r²SCAN+rVV10 predicts that the etch step (*O)3Si(CH3) + H2O(g) → (*O)3Si(OH) + CH4(g) (H2O replacing CH3) on a-SiO2 (4.1 Si-CH3/nm²) (at the Si that starts bonded to O at 1.61, O at 1.64, O at 1.66 and C at 1.84 Å, whose 1.84 Å bond breaks, 1.45 nm² cell) (remark: may include the release of crowding strain; one patch of a glass that a learned potential made; one site of one small amorphous model) has a product Si-O bond length (new bond) of 1.62 Å. r²SCAN+rVV10 gives the etch step (*Si)3SiH + H2O2(g) → (*Si)3Si(OH) + H2O(g) (H2O2 replacing H) on Si(111) covered by 1 ML H (one per top Si atom) (1.15 nm² cell) a Si-O distance of the newly formed bond in the product of 1.66 Å. r²SCAN+rVV10 gives the reaction O-H* + SiHCl3 → O-SiCl3* + H2 on a-Al2O3 (7.2 OH/nm²) (1.11 nm² cell) (remark: one patch of a glass that a learned potential made; other bonds change too; the slab has a lower form) a product-state length of the newly formed Si–O bond of 1.61 Å. r²SCAN+rVV10 predicts that the etch step (*N)2(*NH)Si(SH) + H2O(g) → (*N)2Si(OH)(SH)···*NH2 (H2O adding across the Si-N back bond (to *NH)) on (0001)-oriented β-Si3N4 covered by NH2 and NH species at respective areal densities of 6.0 and 6.0 per nm² (1.50 nm² cell) has a product Si-O bond length (new bond) of 1.73 Å and a product N-H bond length (new bond) of 1.04 Å.